First-principles data

- amorphous Si37As33Se30: r2SCAN+rVV10 (remark: a learned potential made the glass; this method failed its lab check; its conductivities tend to be low) Allen-Feldman thermal conductivity at 300 K 0.195 W/m-K, coefficient of thermal diffusivity at 300 K 0.139 mm²/s
- melt-quenched amorphous 54.3SiO2–27.2TiO2–8.7La2O3–9.8SrO (mol%): r2SCAN+rVV10 (remark: a learned potential made the glass; this method failed its lab check; its conductivities tend to be low) Allen-Feldman thermal conductivity at 300 K 0.731 W/m-K, coefficient of thermal diffusivity at 300 K 0.357 mm²/s